DFT results

rutile SnO2, indium on the tin site complexed with fluorine on the oxygen site, charge +1, spin 1/2, about Cs symmetry, nucleus: F with 2 Sn at 2.16 to 2.17 Å and 1 In at 2.32 Å, part of the defect, 3.33 Å from the atom with the most spin by r2SCAN on HSE06 geometries (remark: in a test radical the isotropic part was over 25% off the all-electron value) => isotropic part of the fluorine-19 hyperfine coupling -4.43 MHz, ¹⁹F axial hyperfine parameter (A∥ − a_iso)/2 0.46 MHz